The (100) face of Pt5Sn (C2/m) (4.2 Å slab) was studied in HISS, where its electronic density of states near the Fermi level (within about 0.2 eV) equals 0.566 states/eV per atom.

Within HISS, the (100) face of Zr3GaO (Cmcm) (6.9 Å slab) is found to have an electronic density of states near the Fermi level (within about 0.2 eV) of 0.493 states/eV per atom.

Within PBEsol, the (001) face of MgZnGa (C2/m) (14.8 Å slab) is found to have an electronic density of states near the Fermi level (within about 0.2 eV) of 0.306 states/eV per atom.

Within r2SCAN, the (11-20) face of PdTe (R3m) (11.0 Å slab) is found to have an electronic density of states near the Fermi level (within about 0.2 eV) of 0.418 states/eV per atom.